When the Si0.5Ge0.5(100)-(2×1) surface with one Cl on each dimer atom, after F has replaced 4.9 Cl per nm² (in-plane supercell area: 1.23 nm2) is calculated with r2SCAN+rVV10 (remark: a rebuilt layer, which a real surface needn't reach; from a provisional projection; one random arrangement of the alloy), the ICOHP_avg of unbroken back bonds to Ge and Si (pre-modification, surface Si that bonds to 1 added F) is -5.27 eV and the avg. ICOHP of intact Si–Ge/Si–Si back bonds, after modification, surface Si with 1 added F is -4.87 eV.